{"formula": "CuGa3As2Se2", "sg": "P-4m2, No. 115", "case": "sulfur atom occupying an arsenic lattice site, 1 of 8 replaced", "xc": "MACE-MPA-0+D3(BJ) (machine-learned potential)", "substitution energy E_sub [eV]": -0.4}
{"formula": "SrCd6Zn2Ag2", "sg": "Amm2", "xc": "vdW-DF-C09", "N(E) within ~0.4 eV of E_F [states/eV per atom]": 0.364}